Calculated properties

According to r2SCAN with spin–orbit coupling, electrons in rhombohedral BaCeO₃ (space group #167) (remark: The electrons are so heavy that they may hop rather than move in bands, which the calculation assumes) has a Seebeck coefficient at 600 K (doping 1e+18 per cm³) of -970 μV/K, a Seebeck coefficient at 600 K (doping 1e+19 per cm³) of -772 μV/K, a Seebeck coefficient at 600 K (doping 1e+20 per cm³) of -574 μV/K and a Seebeck coefficient at 600 K (doping 1e+21 per cm³) of -380 μV/K.
According to HSE06 with spin–orbit coupling, holes in Bi6MoO12 (space group R-3) has a Seebeck coefficient at 600 K (doping 1e+18 per cm³) of 662 μV/K, a Seebeck coefficient at 600 K (doping 1e+19 per cm³) of 464 μV/K, a Seebeck coefficient at 600 K (doping 1e+20 per cm³) of 273 μV/K and a Seebeck coefficient at 600 K (doping 1e+21 per cm³) of 110 μV/K.
According to HSE06 with spin–orbit coupling, electrons in BeF₄Na₂ (space group #14) has a Seebeck coefficient at 600 K (doping 1e+18 per cm³) of -522 μV/K, a Seebeck coefficient at 600 K (doping 1e+19 per cm³) of -326 μV/K and a Seebeck coefficient at 600 K (doping 1e+20 per cm³) of -145 μV/K.
According to r2SCAN with spin–orbit coupling, electrons in chalcostibite-type CuSbSe₂ (remark: The undoped crystal's own electrons and holes change the coefficient by 10 μV/K or more up to 10¹⁸ per cm³ at 600 K and up to 10¹⁹ at 900 K, and the second set's often at heavier doping and lower temperature too. Those values hang on the gap, and on giving electrons and holes the same relaxation time. r2SCAN usually makes a gap too narrow. HSE06 gives these bands a gap of 1.14 eV) has a Seebeck coefficient at 600 K (doping 1e+18 per cm³) of -636 μV/K, a Seebeck coefficient at 600 K (doping 1e+19 per cm³) of -487 μV/K, a Seebeck coefficient at 600 K (doping 1e+20 per cm³) of -294 μV/K and a Seebeck coefficient at 600 K (doping 1e+21 per cm³) of -116 μV/K.
According to r2SCAN with spin–orbit coupling, electrons in CdSb₄Sn₂Zn (space group #82) (remark: The undoped crystal's own electrons and holes change the coefficient by 10 μV/K or more up to 10¹⁸ per cm³ at 300 K, up to 10¹⁹ at 600 K and up to 10¹⁹ at 900 K, and the second set's often at heavier doping and lower temperature too. Those values hang on the gap, and on giving electrons and holes the same relaxation time. r2SCAN usually makes a gap too narrow) has a Seebeck coefficient at 600 K (doping 1e+18 per cm³) of -110 μV/K, a Seebeck coefficient at 600 K (doping 1e+19 per cm³) of -176 μV/K and a Seebeck coefficient at 600 K (doping 1e+20 per cm³) of -123 μV/K.
According to r2SCAN with spin–orbit coupling, electrons in BH₆KN₂ (space group #4) has a Seebeck coefficient at 600 K (doping 1e+18 per cm³) of -687 μV/K, a Seebeck coefficient at 600 K (doping 1e+19 per cm³) of -489 μV/K, a Seebeck coefficient at 600 K (doping 1e+20 per cm³) of -293 μV/K and a Seebeck coefficient at 600 K (doping 1e+21 per cm³) of -117 μV/K.
At the HSE06 with spin–orbit coupling level, holes in BaBiO2Cl (space group Cmcm) shows a Seebeck coefficient at 600 K (doping 1e+18 per cm³) of 730 μV/K, a Seebeck coefficient at 600 K (doping 1e+19 per cm³) of 531 μV/K, a Seebeck coefficient at 600 K (doping 1e+20 per cm³) of 333 μV/K and a Seebeck coefficient at 600 K (doping 1e+21 per cm³) of 135 μV/K.
According to HSE06 with spin–orbit coupling, holes in α-PbO2-type GeO₂ has a Seebeck coefficient at 600 K (doping 1e+18 per cm³) of 780 μV/K, a Seebeck coefficient at 600 K (doping 1e+19 per cm³) of 582 μV/K, a Seebeck coefficient at 600 K (doping 1e+20 per cm³) of 386 μV/K and a Seebeck coefficient at 600 K (doping 1e+21 per cm³) of 212 μV/K.
At the HSE06 with spin–orbit coupling level, holes in HgMgS₂ (space group #156) shows a Seebeck coefficient at 600 K (doping 1e+18 per cm³) of 674 μV/K, a Seebeck coefficient at 600 K (doping 1e+19 per cm³) of 476 μV/K, a Seebeck coefficient at 600 K (doping 1e+20 per cm³) of 280 μV/K and a Seebeck coefficient at 600 K (doping 1e+21 per cm³) of 101 μV/K.
According to r2SCAN with spin–orbit coupling, electrons in BiCdISe₂ (space group #12) (remark: The undoped crystal's own electrons and holes change the coefficient by 10 μV/K or more up to 10¹⁸ per cm³ at 900 K, and the second set's often at heavier doping and lower temperature too. Those values hang on the gap, and on giving electrons and holes the same relaxation time. r2SCAN usually makes a gap too narrow. HSE06 gives these bands a gap of 1.58 eV) has a Seebeck coefficient at 600 K (doping 1e+18 per cm³) of -614 μV/K, a Seebeck coefficient at 600 K (doping 1e+19 per cm³) of -416 μV/K, a Seebeck coefficient at 600 K (doping 1e+20 per cm³) of -222 μV/K and a Seebeck coefficient at 600 K (doping 1e+21 per cm³) of -32 μV/K.
According to r2SCAN+U with spin–orbit coupling, electrons in hexagonal perovskite BaNiO₃ has a Seebeck coefficient at 600 K (doping 1e+18 per cm³) of -820 μV/K, a Seebeck coefficient at 600 K (doping 1e+19 per cm³) of -622 μV/K, a Seebeck coefficient at 600 K (doping 1e+20 per cm³) of -424 μV/K and a Seebeck coefficient at 600 K (doping 1e+21 per cm³) of -230 μV/K.
At the HSE06 with spin–orbit coupling level, electrons in MgO₆Sc₂Sn (space group #146) shows a Seebeck coefficient at 600 K (doping 1e+18 per cm³) of -502 μV/K, a Seebeck coefficient at 600 K (doping 1e+19 per cm³) of -307 μV/K and a Seebeck coefficient at 600 K (doping 1e+20 per cm³) of -132 μV/K.